{"compound": "CdInAlTe4", "space_group": "I-4", "method": "r2SCAN+rVV10", "density-of-states mass of the electrons [mₑ]": 0.20, "electron mass in the lightest direction [mₑ]": 0.18, "electron mass in the heaviest direction [mₑ]": 0.28, "electrons' distance to the next band at their edge [eV]": 0.91, "density-of-states mass of the holes [mₑ]": 1.61, "hole mass in the lightest direction [mₑ]": 0.47}
{"compound": "NaTaO2", "space_group": "P63/mmc, hexagonal", "method": "DFT (r2SCAN)", "density-of-states mass of the electrons [mₑ]": 4.15, "electron mass in the lightest direction [mₑ]": 0.80, "electron mass in the heaviest direction [mₑ]": 2.04, "electrons' distance to the next band at their edge [eV]": 0.50, "density-of-states mass of the holes [mₑ]": 0.71, "hole mass in the lightest direction [mₑ]": 0.63}